compound	space group	case	theory	result
Cd3SeTe2	I-4m2	under biaxial strain of +0.8% in the (001) plane	bond-order (force field)	strain energy 0.686 meV per atom; average in-plane normal stress (+ tensile, − compressive) 0.430 GPa
BiFe2AlO6 (bismuth iron aluminum oxide)	R3	[1-100]–[0001] shear strain: +1.2%	MACE-MPA-0 (machine-learned potential)	strain energy 0.284 meV per atom; τ_shear 0.655 GPa